Simulation summary

[r2SCAN ΔSCF energy and orbital transition dipole, with a fixed refractive index] C/O/Be co-doped hBN (C on B sites (-1,-1), (0,0), (1,1) and N sites (-1,-1), (-2,-2), (0,0), O on N site (-1,0), Be on B site (1,0)) at a strain of (+1.8, +1.8)%: radiative lifetime = 2.93 ns